{"compound": "rhombohedral ScB2N3", "space_group": "R32", "system": "constrained to the AlB2N3 lattice", "method": "rVV10", "computed VBM–CBM gap [eV]": 0.00}
{"compound": "trigonal YLaO3", "space_group": "P3m1", "method": "DFT-PBEsol", "min. optical phonon freq. at Γ (imag. as negative) [1/cm]": 119.6, "average electronic part of the relative permittivity": 4.712}
{"compound": "GaB2As3", "space_group": "Imm2", "system": "-0.5% biaxial strain in the (001) plane", "method": "revPBE", "volume per atom [Å3/atom]": 17.2}
{"compound": "orthorhombic AlNaAsI", "space_group": "Fmmm", "system": "(010) in-plane biaxial strain of -1%", "method": "HSE06@PBE", "computed Eg (direct) [eV]": 2.137}